{"formula": "MgHf4Co5", "sg": "P4/mmm", "xc": "MACE-MPA-0 (machine-learned potential)", "elastic modulus C44 [GPa]": 54.15, "Poisson's ratio (Voigt–Reuss–Hill average)": 0.299, "polycrystalline longitudinal elastic wave velocity vl [km/s]": 4.249, "aggregate shear-wave velocity VS [km/s]": 2.275, "θD^el [K]": 303.5}
{"formula": "MnCo2Ni", "sg": "P4/mmm", "xc": "PET-OMat-S (machine-learned potential)", "remark": "not the ground state", "elastic modulus C44 [GPa]": 154.0, "Poisson's ratio (Voigt–Reuss–Hill average)": 0.153, "polycrystalline longitudinal elastic wave velocity vl [km/s]": 5.408, "aggregate shear-wave velocity VS [km/s]": 3.463, "θD^el [K]": 512.7}
{"formula": "La5Cu4Al", "sg": "P4/mmm", "xc": "r2SCAN", "elastic modulus C44 [GPa]": 23.62, "Poisson's ratio (Voigt–Reuss–Hill average)": 0.314, "polycrystalline longitudinal elastic wave velocity vl [km/s]": 3.631, "aggregate shear-wave velocity VS [km/s]": 1.889, "θD^el [K]": 215.5}
{"formula": "AgCuIn2S4", "sg": "I-42m", "xc": "PBEsol", "elastic modulus C44 [GPa]": 29.28, "Poisson's ratio (Voigt–Reuss–Hill average)": 0.364, "polycrystalline longitudinal elastic wave velocity vl [km/s]": 4.453, "aggregate shear-wave velocity VS [km/s]": 2.060, "θD^el [K]": 245.8}
{"formula": "lithium hexafluoroniobate", "sg": "R-3", "xc": "SevenNet-l3i5 (machine-learned potential)", "remark": "doubtful", "elastic modulus C44 [GPa]": 21.34, "Poisson's ratio (Voigt–Reuss–Hill average)": 0.230, "polycrystalline longitudinal elastic wave velocity vl [km/s]": 4.296, "aggregate shear-wave velocity VS [km/s]": 2.545, "θD^el [K]": 333.6}
{"formula": "Pt8Li", "sg": "I4/mmm", "case": "constrained to the Pt8Cu lattice", "xc": "MACE-MPA-0 (machine-learned potential)", "elastic modulus C44 [GPa]": 89.10, "Poisson's ratio (Voigt–Reuss–Hill average)": 0.355, "polycrystalline longitudinal elastic wave velocity vl [km/s]": 3.975, "aggregate shear-wave velocity VS [km/s]": 1.886, "θD^el [K]": 254.6}
{"formula": "ordered GaTe0.5S0.5", "sg": "P4/mmm", "xc": "MACE-MPA-0 (machine-learned potential)", "elastic modulus C44 [GPa]": 20.36, "Poisson's ratio (Voigt–Reuss–Hill average)": 0.297, "polycrystalline longitudinal elastic wave velocity vl [km/s]": 4.066, "aggregate shear-wave velocity VS [km/s]": 2.184, "θD^el [K]": 255.8}
{"formula": "Nb3WC2N2", "sg": "P3m1", "xc": "PET-OMat-S (machine-learned potential)", "elastic modulus C44 [GPa]": 145.7, "Poisson's ratio (Voigt–Reuss–Hill average)": 0.288, "polycrystalline longitudinal elastic wave velocity vl [km/s]": 7.306, "aggregate shear-wave velocity VS [km/s]": 3.988, "θD^el [K]": 596.8}
{"formula": "AlB2P2Sb", "sg": "P3m1", "xc": "PET-OMAD-S (machine-learned potential)", "elastic modulus C44 [GPa]": 56.33, "Poisson's ratio (Voigt–Reuss–Hill average)": 0.255, "theoretical Vickers hardness (Hv, empirical model) [GPa]": 9.279, "polycrystalline longitudinal elastic wave velocity vl [km/s]": 6.930, "aggregate shear-wave velocity VS [km/s]": 3.972, "θD^el [K]": 515.9}
{"formula": "CaScAl6", "sg": "P4/mmm", "xc": "PET-OMat-S (machine-learned potential)", "elastic modulus C44 [GPa]": 50.59, "Poisson's ratio (Voigt–Reuss–Hill average)": 0.199, "polycrystalline longitudinal elastic wave velocity vl [km/s]": 6.966, "aggregate shear-wave velocity VS [km/s]": 4.270, "θD^el [K]": 530.3}
{"formula": "Hg2Cd4S3Se3", "sg": "P3m1", "xc": "MACE-MPA-0+D3(BJ) (machine-learned potential)", "elastic modulus C44 [GPa]": 9.65, "Poisson's ratio (Voigt–Reuss–Hill average)": 0.388, "polycrystalline longitudinal elastic wave velocity vl [km/s]": 3.307, "aggregate shear-wave velocity VS [km/s]": 1.417, "θD^el [K]": 158.2}
{"formula": "PdAl2", "sg": "Fm-3m", "xc": "r2SCAN", "elastic modulus C44 [GPa]": 43.05, "Poisson's ratio (Voigt–Reuss–Hill average)": 0.357, "polycrystalline longitudinal elastic wave velocity vl [km/s]": 5.771, "aggregate shear-wave velocity VS [km/s]": 2.723, "θD^el [K]": 354.0}